crystal, symmetry, functional, S p-orbital weight at the Fermi level EF [%]
Nb3S7, P-3, r²SCAN, 28
Rb3Cu8S6, C2/m, r²SCAN, 50
CsCuS2, Immm, r²SCAN, 73
PbNbS3, Pma2, r²SCAN, 51